* GaNbO4 (F-43m): r²SCAN (remark: without LO-TO splitting) top optical phonon 1034 cm⁻¹
* SnP3 (Pmm2), on the lattice of SnAs3: GGA-PBEsol (remark: without LO-TO splitting) top optical phonon 332 cm⁻¹